{"compound": "gas-phase ligand exchange between IrH3F3 and BH3 to form IrH4F2 and BH2F", "method": "ωB97X-D3(BJ)", "remark": "a species has a lower, rearranged form", "Ir-H distance (new bond in the first product) [Å]": 1.64, "Ir-H Mayer bond order (new bond in the first product)": 0.79, "Hirshfeld charge on the Ir in the first product [e]": 0.41}